Simulation summary

| formula | space group | functional | ε<sub>2</sub> at 3 eV excluding the intraband (Drude) term | ε<sub>2</sub> at 5 eV excluding the intraband (Drude) term |
|---|---|---|---|---|
| Ba<sub>5</sub>Pt<sub>5</sub>Zn<sub>2</sub> | C2/m | r2SCAN | 12 | 5.0 |
| Ca2Rh2In3Sn | Cm | r2SCAN | 10 | 6.4 |